First-principles data

compound; symmetry; case; functional; direction-averaged hole mass mh (harmonic mean) [m0]
B3 beryllium sulfide; -; biaxial ε∥ = -2%, (001) plane; TPSS; 0.471
orthorhombic InAlSbAs; Pmm2; same cell size and shape as InGaSbAs; GGA-PBEsol; 0.074